Computed values

| Formula | Theory | Valence band offset of BaAl2Te4 with respect to SrSe [eV] | Conduction band offset of BaAl2Te4 with respect to SrSe [eV] |
|---|---|---|---|
| P4/nbm BaAl2Te4 (100)/Fm-3m SrSe (100) heterojunction | r2SCAN+rVV10 with HSE06 band edges | -0.36 | -1.29 |